CaTi$_{2}$SnO$_{6}$ (space group Amm2, #38) | r2SCAN | formation energy: -2.98 eV/atom
sodium orthotitanate (space group P$\bar{1}$, #2) | r2SCAN | formation energy: -2.34 eV/atom
Hg$_{2}$InSb$_{5}$ (space group Cm, #8) | r2SCAN | formation energy: 0.14 eV/atom
FeTh$_{3}$Br$_{3}$ (space group P2$_{1}$/m, #11) | r²SCAN+rVV10 | formation energy: -1.04 eV/atom